{"formula": "MgHfPtPd", "sg": "F-43m", "case": "(110) surface, 11.4 Å film", "xc": "PBEsol", "remark": "doubtful", "density of states within about 0.2 eV of the Fermi energy [states/eV per atom]": 0.595}
{"formula": "TaHfC₂", "sg": "P4/nmm", "case": "(101)-oriented surface, d_slab = 9.0 Å", "xc": "HSE03", "density of states within about 0.2 eV of the Fermi energy [states/eV per atom]": 0.168}
{"formula": "Y2HfGa2", "sg": "P4/mbm", "case": "(100) surface, 14.5 Å film", "xc": "v2-sregTM", "density of states within about 0.2 eV of the Fermi energy [states/eV per atom]": 1.099}
{"formula": "In₃Ir₂", "sg": "P3̄m1", "case": "(0001)-oriented surface, d_slab = 16.5 Å", "xc": "HISS", "density of states within about 0.2 eV of the Fermi energy [states/eV per atom]": 0.404}
{"formula": "AgPdSrAs₂", "sg": "P4/nmm", "case": "(100)-oriented surface, d_slab = 4.4 Å", "xc": "r²SCAN", "density of states within about 0.2 eV of the Fermi energy [states/eV per atom]": 0.423}
{"formula": "Ba4AsSe2", "sg": "Cmcm", "case": "(110) surface, 8.7 Å film", "xc": "PBEsol", "remark": "doubtful", "density of states within about 0.2 eV of the Fermi energy [states/eV per atom]": 0.678}
{"formula": "Pd₅V", "sg": "Cmmm", "case": "(010)-oriented surface, d_slab = 22.8 Å", "xc": "HSE06", "density of states within about 0.2 eV of the Fermi energy [states/eV per atom]": 0.481, "electron spin polarization in an energy window around EF [%]": 37.30, "largest on-site spin moment [Bohr magnetons]": 1.987}
{"formula": "Sc₂YS₃", "sg": "P3̄m1", "case": "(112̄0)-oriented surface, d_slab = 3.7 Å", "xc": "PBEsol", "density of states within about 0.2 eV of the Fermi energy [states/eV per atom]": 1.084}
{"formula": "Zr₂MgN₃", "sg": "Pnma", "case": "(001)-oriented surface, d_slab = 9.5 Å", "xc": "HSE06", "density of states within about 0.2 eV of the Fermi energy [states/eV per atom]": 0.219}
{"formula": "Sc3Ru2NiSn3", "case": "(10-10) film, about 13 Å thick (on the ordered crystal's own axes)", "xc": "PBEsol", "density of states within about 0.2 eV of the Fermi energy [states/eV per atom]": 0.821}
{"formula": "PtVMoSe6", "sg": "Cm", "case": "sheet, 2 layers", "xc": "HSE06", "density of states within about 0.2 eV of the Fermi energy [states/eV per atom]": 0.277}
{"formula": "Zn₄Sc₃Si₂", "sg": "P6̄2m", "case": "(101̄0)-oriented surface, d_slab = 22.2 Å", "xc": "HISS", "density of states within about 0.2 eV of the Fermi energy [states/eV per atom]": 0.257}